According to r²SCAN+rVV10, the yttrium indium sulfide Y4InS2 [#63] has a colour CIELAB (L*) of 73, a colour CIELAB (a*) of -3, a colour CIELAB (b*) of 6 and a colour CIELAB (C*) of 7. At the r²SCAN+rVV10 level, RbSrPuBr6 [P-31c] shows a nearest neighbours (Pu–Br) of 2.88 Å, a nearest neighbours (Sr–Br) of 3.04 Å and a nearest neighbours (Rb–Br) of 3.38 Å. According to DFT-r2SCAN, intermetallic Pd4Au3In4 [#71] has an electrons per atom (filled shells, In 5p) of 2.1 and a band centre from the Fermi level (filled shells, In 5p) of -3.80 eV. According to DFT-r2SCAN, Pd5AgP2 [Immm] has an interband ε2 (0.5 eV) of 69, an interband ε2 (0.75 eV) of 45, an interband ε2 (1 eV) of 35, an interband ε2 (1.25 eV) of 30, an interband ε2 (1.5 eV) of 21 and an interband ε2 (2 eV) of 15. At the DFT-r2SCAN level, Ni8P2S [#12] shows an absorption of a small sphere in water (400 to 700 nm) of 19 μm²/μm³ and an absorption of a small sphere in water (700 to 1350 nm) of 4.8 μm²/μm³. According to r²SCAN+rVV10, C12H13CsO9 [P-1] has an energy above hull of 151 meV/atom, a cohesive energy of 4.95 eV/atom and a density of 2.19 g/cm³. At the DFT-r2SCAN level, GdAg2Si2 [I4/mmm] shows a mean interband ε2 from 800 to 2500 nm of 27. At the DFT-HSE06 level, CsAsP2Se7 [#5] shows a calculated band gap of 1.99 eV. According to DFT-r2SCAN, intermetallic CaAu2ZnAl [#119] has a mean Bader charge (Ca) of 1.46 e, a mean Bader charge (Au) of -1.70 e, a mean Bader charge (Zn) of 0.29 e and a mean Bader charge (Al) of 1.65 e. At the DFT-r2SCAN level, the strontium niobium oxide SrNbO3 [#74] shows a permittivity at 633 nm (ε1) of -1.4 and a permittivity at 633 nm (ε2) of 0.43. According to DFT-r2SCAN, intermetallic La2Ni7Al12 [#174] has a mean interband ε2 from 800 to 2500 nm of 38. At the DFT-r2SCAN level, intermetallic Y2FeNi9 [#65] shows a states at the Fermi level per eV per atom of its element (Y 4d) of 0.31, a states at the Fermi level per eV per atom of its element (Fe 3d) of 0.56 and a states at the Fermi level per eV per atom of its element (Ni 3d) of 0.63. At the DFT-r2SCAN level, the 237Np Mössbauer spectrum of sodium chromium neptunium sulfide Na3CrNp2S6 [#12] shows an isomer shift against NpAl2 (Np) of 18 mm/s. At the DFT-r2SCAN level, intermetallic Sc2CoRu3 [#166] shows a net magnetic moment of 0.15 μB per atom. According to r²SCAN+rVV10, the indium gallium bromide In3GaBr6 [#36] has a mean Bader basin volume (In) of 32.1 Å³, a mean Bader basin volume (Ga) of 12.7 Å³ and a mean Bader basin volume (Br) of 39.1 Å³. At the r²SCAN+U level, the barium manganese titanium oxide Ba2MnTiO6 [#225] shows a bulk over shear modulus of 1.48, a longitudinal sound speed of 7.24 km/s, a transverse sound speed of 4.32 km/s, a mean sound speed of 4.78 km/s, a Debye temperature of 616 K and a minimum lattice thermal conductivity of 1.7 W/(m K).